Simulation summary

DFT-r2SCAN predicts that AlB4N5 in Imm2, orthorhombic (at a pressure of 12 GPa) has a lowest optical phonon at the zone centre (negative if imaginary) of 306.4 cm⁻¹, a mean lattice thermal conductivity at 300 K of 238.7 W/(m K) and a mean lattice thermal conductivity at 300 K with a single isotope of each element of 274.6 W/(m K). MN12-SX predicts that Mg2SrN2 in P-3m1, trigonal (-1.5% uniaxial strain parallel to [1-100]) has a computed band gap of 3.02 eV. DFT-HSE06 gives cobalt mononitride in F-43m, cubic (-4.5% strain along the [110] axis, no transverse cell relaxation) (remark: without LO-TO splitting) a highest zone-center phonon frequency of 749 cm⁻¹. MACE-MPA-0 (machine-learned potential) gives ZnPd6Ta in P4/mmm, tetragonal a formation energy of -0.47 eV per atom.